Simulation summary

A surface Ge atom (bonded to H and 2 Ge, and to C of the adsorbate; 0.1 Å above the adsorbate-free surface's top heavy atom) beside reacted GaMe3 (split into C2H6Ga (on Ge) and CH3 (on Ge)) on H-covered Ge(100)-p(2×1) with all dimers doubly occupied (one H per dimer Ge) (areal coverage of 0.78 per square nanometer) was studied in r2SCAN ΔSCF on r2SCAN+rVV10 geometries (remark: its lab check passed, but had no case like this; a 3p hole stands in for the 3d one; other products may be lower), where its Ge 3d5/2 core ionization energy (relative to the vacuum level of the surface with no adsorbate, calibrated using one experimental peak) equals 34.08 eV, its Ge 3d5/2 relative binding energy (substrate line set to zero) equals 0.42 eV, its Ge 3d5/2 initial-state shift vs. the substrate line equals 0.04 eV and its screening component of the substrate-referenced germanium 3d5/2 binding-energy shift equals 0.38 eV.